Formula & Case & Functional & Remark & Result \\
\hline
clean NiSi(010) (Pnma setting, b the shortest axis) & N atom (bonded to 2 C and Zr, and to Si of the surface; one of 2 alike) of intact adsorbed Zr(NEtMe)4, areal coverage of 0.44 per square nanometer & r²SCAN+rVV10 & the thin slab distorts; the surface is metastable, as it has a lower form; partly dissociated, with a bond stretched by over 18% & shortest bond length N-C 1.47 Å; longest bond length N-C 1.49 Å; bond length N-Zr 2.45 Å; bond length N-Si (to the surface) 1.84 Å; height above the adsorbate-free surface's top heavy atom 2.0 Å \\
uncovered (111) face of rhodium & N atom (in C2H5N; bonded to 2 C, and to 2 Rh of the surface) of the adsorbed product of the step NMe2* → MeN=CH2* + H* (earlier: NMe2 is adsorbed alone), areal coverage of 1.01 per square nanometer & r²SCAN+rVV10 & the product may have lower forms & shortest bond length N-C 1.44 Å; longest bond length N-C 1.46 Å; bond length N-Rh (to the surface) 2.06 Å; height above the adsorbate-free surface's top heavy atom 1.7 Å \\
bare monoclinic-phase ZrO₂ (1̄11) substrate & N atom (bonded to 2 C and Si, and to Zr of the surface) of intact adsorbed SiH2(NEt2)2, areal coverage of 0.75 per square nanometer & r²SCAN+rVV10 & - & shortest bond length N-C 1.49 Å; longest bond length N-C 1.50 Å; bond length N-Si 1.84 Å; bond length N-Zr (to the surface) 2.50 Å; height above the adsorbate-free surface's top heavy atom 1.2 Å \\
Ru(0001), with a quarter layer of O in hcp hollows (2×2) & N atom (in C8H20N2Si; bonded to 2 C and Si, and to Ru of the surface) of reacted SiH2(NEt2)2 (split into C8H20N2Si (on O and Ru) and 2 × H (on Ru)), coverage 0.57 per nm² & r²SCAN+rVV10 & other products may be lower & shortest bond length N-C 1.48 Å; longest bond length N-C 1.50 Å; bond length N-Si 1.81 Å; bond length N-Ru (to the surface) 2.32 Å; height above the adsorbate-free surface's top heavy atom 1.1 Å \\